Simulation summary

At the r2SCAN+rVV10 level, benitoite-type BaSi4O9 shows a volumetric mass density of 3.83 g/cm3, an E_compound − E_competing phases of -5 meV atom⁻¹ and a cohesive energy of the solid of 6.52 eV atom⁻¹. At the DFT-r2SCAN level, MgAuF5 (P-1) shows a volume of 13.6 Å^3/atom. At the Boltzmann equation in the hybrid HSE06 level, LiMnVO4 (P4122) (temperature: 300, grain: 50) (remark: without scattering by spins) shows an average lattice thermal conductivity at 300 K from the Boltzmann transport equation (HSE06) of 1.96 W/(m K), a lowest directional lattice thermal conductivity at 300 K from the Boltzmann transport equation with HSE06 of 1.92 W/(m K), a κL,max/κL,min at 300 K (HSE06, BTE) of 1.07 and an orientation-averaged phonon thermal conductivity at 300 K for a crystallite size of 50 nm, calculated with the HSE06 hybrid functional of 1.7 W/(m K). At the DFT-HSE06 level, CuHgInTe3 (C2221) shows a magnetic moment of 0.00 Bohr magnetons per atom.